| Formula | Space group | System | Theory | Remark | Result |
|---|---|---|---|---|---|
| Si(100)-2×1 saturated with one OH and one H per dimer (OH groups aligned on one side of the row) | - | band of the Si-H stretch of SiH bonded to three Si (4 modes per cell), supercell cross-section 1.2 nm² | DFT-PBEsol | not checked against measurements | infrared intensity I⊥ (per cell, field perpendicular to the surface plane) 57 km/mol |
| bare Cu(111) | - | reaction C6H13S* + H2 → HexSH + H* at a full inhibitor layer of hexanethiol (bound by HexSH → C6H13S* + ½ H2; 6.1 per nm²), 1.48 nm² cell, gas at 10 Pa | transition-state theory on r²SCAN+rVV10 | this method missed its lab check on layers' densities and losses; a higher saddle may lie on the way | log10(net TOF / s⁻¹) at 150 °C, without competing reactions -12.8; log10(net TOF / s⁻¹) at 250 °C, without competing reactions -8.8; log10(net TOF / s⁻¹) at 350 °C, without competing reactions -6.6; log10(net TOF / s⁻¹) at 450 °C, without competing reactions -5.2 |
| asymmetric 61.9° grain boundary (1 -5 5)/(-7 -1 1) (Σ17) in CsCl-type IrAl | - | - | LAK + Landauer transport | the same calculation in r2SCAN missed its lab check on pure metals' clean boundaries; may not be converged | Sharvin-corrected specific resistance 11.4 fΩ m²; mean reflection coefficient for electrons arriving from the (1 -5 5) grain 76.0 %; mean reflection coefficient for electrons arriving from the (-7 -1 1) grain 76.9 %; specific Landauer conductance (per unit area) 0.06695 ×10¹⁵ S/m² |
| the reaction NiF2* → NiF* + F* on Ni/Si-terminated NiSi(111) | - | - | r²SCAN+rVV10//rev-vdW-DF2 | the same calculation in rev-vdW-DF2 missed its lab check; the saddle has no imaginary mode on a rigid slab; the surface itself rearranges; the barrier may be too low, as DFT didn't follow the whole path | reaction barrier measured from the adsorbed reactant 0.20 eV |
| α-cristobalite SiO2(101) with 4.9 single silanols per nm² | - | etch step (*O)2ZrF2 + HCl(g) → (*O)ZrClF2···*OH (HCl adding across the Zr-O back bond; once the site has reacted with 1 HF; Zr in place of the reacting Si atom; the site also has a dative bond to *OH), 1.63 nm² cell | rev-vdW-DF2//r²SCAN+rVV10 | not checked against measurements | initial-state adsorption energy Ead (negative for binding) -0.39 eV; reaction energy from separated reactants to product -0.45 eV; product energy relative to the separated reactants at the best site found -0.59 eV |
| reactant complex of the gas-phase abstraction Cu(iPr-amd) + OH → Cu(CH3CH(CH3)NC(CH2)NCH(CH3)CH3) + H2O | - | doublet; iPr-amd: N,N'-diisopropylacetamidinate | PW6B95-D3(BJ)//ωB97X-D3(BJ) | not checked against measurements | enthalpy relative to the separated reactants at 298 K -285.6 kJ mol⁻¹ |
| amorphous In-Ga-Zn oxide (In:Ga:Zn = 5:1:6) | - | O atom (bonded to 2 In and 2 Zn; 2.96 Å from the defect) at an O vacancy (charge 0; the missing O was bonded to 1 In and 3 Zn; nearest metals In at 1.5 Å, Zn at 1.8 Å, Zn at 1.9 Å, Zn at 2.6 Å and Zn at 3.0 Å) | LAK on r²SCAN geometries | such values missed their lab check; a learned potential made the glass | ¹⁷O NMR quadrupolar coupling parameter C_Q -2.75 MHz |
| GaN (gallium nitride) | - | Na-for-Ga substitution, charge -1, spin 1/2, about Cs symmetry, nucleus: Ga with 4 N at 1.94 to 1.96 Å, 3.44 Å from the atom with the most spin, mean of 2 alike | DFT-HSE06 | the isotropic part lacks core polarization | ⁶⁹Ga principal hyperfine coupling constant (smallest in magnitude) -3.71 MHz; intermediate-magnitude principal value of the ⁶⁹Ga hyperfine tensor -4.78 MHz; gallium-69 hyperfine parameter along the principal axis of strongest coupling -5.22 MHz |
| amorphous WO3 with 4.1 OH per nm² (a model of tungsten's native oxide) | - | reaction [C2H3O2]* + Hf(NMe2)4 → NMe2* + [C2H3O2]Hf(NMe2)3 (Hf(NMe2)4 = tetrakis(dimethylamido)hafnium) at a full inhibitor layer of acetic acid (bound by AcOH + OH* → C2H3O2* + H2O; 3.4 per nm²), 1.46 nm² cell | rev-vdW-DF2//r²SCAN+rVV10 | not checked against measurements; may be too low, as electrons probably enter the slab's coarsely sampled conduction band; one patch of a glass that a learned potential made | reaction energy from the separated reactants to the adsorbed products -1.89 eV; overall energy change of reaction from isolated reactants to isolated products -0.88 eV |
| layer of N adatoms on Si-terminated ZrSi2(021) (lattice parameters c < a < b) | - | cell cross-section 0.92 nm^2 | harmonic free energies on r²SCAN+rVV10//rev-vdW-DF2 | not checked against measurements; rough, and ignores reactions; a lower bound, as no denser layer was counted | thermodynamic equilibrium coverage (T = 200 °C, p = 10 Pa N2) 18.6 per nm²; thermodynamic equilibrium coverage (T = 300 °C, p = 10 Pa N2) 18.6 per nm²; thermodynamic equilibrium coverage (T = 400 °C, p = 10 Pa N2) 18.6 per nm² |
| substitutional Sb on the W site in amorphous W2N | - | averaged over sites | PBEsol on r²SCAN geometries | not checked against measurements; a learned potential made the glass | substitutional energy with respect to bulk antimony and bulk tungsten 0.98 eV |
| polar orthorhombic (Pca21) ZrO2 with Ge on 6.25% of the cation sites, with the dopants filling adjacent cation planes in turn, normal to the polar phase's c axis | - | stress-free, Zr30Ge2O64 cell | r²SCAN+rVV10 | - | cell volume per cation 33.88 Å³; d_polar, anion average, referenced to fluorite sites 0.227 Å |
| a-Si3N4 with 4.3 NH2/nm² and 4.3 NH/nm² | - | reaction Ru(tmm)(CO)3 → Ru(tmm)(CO)2* + CO (Ru(tmm)(CO)3 = tricarbonyl(trimethylenemethane)ruthenium) at a full inhibitor layer of benzoic acid (bound by PhCOOH + NH2* → C7H5O2* + NH3; 4.3 per nm²), cell footprint 1.16 nm², gas pressure set to 10 Pa | transition-state theory on optB88-vdW//r²SCAN+rVV10 | not checked against measurements; from a constrained structure, not a true saddle; its edge-sharing tetrahedra may be unusually reactive; one patch of a glass that a learned potential made; the slab has a lower form; with estimated vibrations | common logarithm of the forward reaction rate coefficient (per second, from the adsorbed state) at 250 °C -36.7 |
| the reaction CCHCHCHCCCH2CO* → CH2CCCHCHCHC* + CO* on Rh(211) | - | - | r²SCAN+rVV10//rev-vdW-DF2 | the same calculation in rev-vdW-DF2 missed its lab check; the slab's lower magnetic state isn't used | reaction barrier measured from the adsorbed reactant 0.42 eV |
| an N dangling bond (backed by two Si and one Ga) near the interface of Si3N4 on the polar faces of GaN | - | 1.3 Å into the amorphous Si3N4 from interface 1, the Ga face, (0001), of GaN against Si3N4, total charge 0, reaction: N-H + H′2 → N-H′ + HH′ | DFT-r2SCAN | one path at one site in one model; an end point may not be fully relaxed; more than one step, with one saddle converged; not checked against measurements | ΔE‡ (forward) 1.16 eV |
| cubic calcium fluoride | - | vanadium-for-Ca substitution | DFT-HSE06 | this method missed its lab check on levels | ZPL energy for hole capture by the 0 charge state 5.52 eV; dFC (hole capture, initial charge state 0) 2.11 eV; average phonon energy for hole capture in charge state 0 45 meV; lower bound on the HR factor for hole capture at charge 0 47.2; ΔEb (classical, nonradiative hole capture, q = 0) 1.38 eV; Eem (radiative h⁺ capture, initial charge 0) 3.41 eV |
| electron-impact ion-pair formation from gas-phase FSO3H giving H⁺ and OSFO2⁻ | - | parent molecule: fluorosulfonic acid | CCSD(T)//ωB97X-D3(BJ) | not checked against measurements | thermochemical onset at 0 K 13.05 eV |
| In-Zn-O in the amorphous phase (In:Zn at. ratio 1:3) | - | Zn atom (bonded to 4 O at 1.93 to 2.04 Å) (the lower in coupling of 2 such), pristine structure from quench run 4 | r²SCAN with semicore states | such values missed their lab check; a learned potential made the glass | ⁶⁷Zn quadrupolar coupling constant C_Q 19.2 MHz |
| amorphous Al2O3 surface with OH at an areal density of 7.2 nm⁻² | - | surface Al atom (bonded to 5 O, and to O of the adsorbate; 2.0 Å below the adsorbate-free surface's top heavy atom) beside intact adsorbed hexafluoroacetylacetone (enol), coverage 0.90 × 10¹⁴ cm⁻² | PBEsol ΔSCF on r²SCAN+rVV10 geometries | its lab check passed, but had no case like this; one small patch, and a learned potential made the glass; the surface is metastable, as it has a lower form; its calibration, in a metal, may not carry over | Al 2p3/2 BE (vs. E_vac of the adsorbate-free surface, one-point calibration to experiment) 79.64 eV |
| neutral Kr atom interacting with a neutral Pb atom in vacuum | - | state: lowest found, energy reference: free atoms | scalar-relativistic PBE0 | not checked against measurements; lacks spin-orbit coupling, which matters here | interatomic potential energy U(r) at r = 1.1 Å 176.6 eV; interatomic potential energy U(r) at r = 1.2 Å 118.4 eV; interatomic potential energy U(r) at r = 1.3 Å 80.86 eV; interatomic potential energy U(r) at r = 1.4 Å 55.90 eV; interatomic potential energy U(r) at r = 1.5 Å 38.92 eV; interatomic potential energy U(r) at r = 1.6 Å 27.21 eV |
| gas-phase reaction Ag(iPr-amd) + H2O → Ag(OH) + HiPr-amd | - | iPr-amd: N,N'-diisopropylacetamidinato | CCSD(T)//PBE0-D3(BJ) | not checked against measurements | heat of reaction at 298 K (ΔH, negative if exothermic) 66.6 kJ mol⁻¹ |
| gas-phase association complex of MoCl5 and Si(OH)(OSiH3)3 preceding formation of Mo(OSi(OSiH3)3)Cl4 with loss of HCl | - | doublet; second reactant: a molecular model of a lone silanol; surface modeled: silica | ωB97X-D3(BJ) | - | interatomic distance R(Mo-Cl) for the bond cleaved during the reaction 2.30 Å; Mayer bond index of the Mo-Cl bond that the reaction cleaves 1.09; interatomic distance R(H-O) for the bond cleaved during the reaction 0.97 Å; Mayer bond index of the H-O bond that the reaction cleaves 0.90; Mo-O bond distance (bond that forms during the reaction) 2.22 Å; Mayer bond index of the Mo-O bond that the reaction creates 0.29 |
| ordered Ge0.25Si0.75 | P-4m2 | Y-for-Si substitution, chemically ordered alloy, 2g lattice site, coordination shell of 2 Si and 2 Ge with mean radius 2.38 Å | DD-RSH-CAM | - | shortest Y–Ge separation, defect charge +1 2.70 Å; Y displacement from the ideal lattice site, charge state +1 0.97 Å; shortest Y–Si separation, defect charge 0 2.64 Å; Y displacement from the ideal lattice site, charge state 0 1.42 Å; shortest Y–Si separation, defect charge -1 2.78 Å; Y displacement from the ideal lattice site, charge state -1 0.97 Å |
| CuAu-type MgIn | - | - | RPBE + Boltzmann transport | the same calculation in r2SCAN missed its lab check | a-axis phonon-limited resistivity at 295 K 5.70 μΩ·cm; phonon-limited electrical resistivity along c at 295 K 7.12 μΩ·cm; ρph,avg at 295 K (average over directions) 6.11 μΩ·cm |